HSE06 predicts that LaCoAl5 [P4/mmm] (at 4.5 GPa) has a lowest zone-center optical phonon frequency (negative if imaginary) of 150.5 cm⁻¹.

MACE-MPA-0 (machine-learned potential) predicts that ordered Hf0.75Ti0.25P [P3m1] (P = 7.5 GPa) has a volume of 16 A^3/atom.

MACE-MPA-0 (machine-learned potential) gives A15 V3Sb (remark: without LO-TO splitting) a top zone-centre optical mode of 162 cm⁻¹.

rev-vdW-DF2 predicts that Cu2SrTe2 [I4/mmm] (under uniaxial strain of -1.2% in the [100] direction) has a lowest zone-center optical phonon frequency (negative if imaginary) of -73.56 cm⁻¹.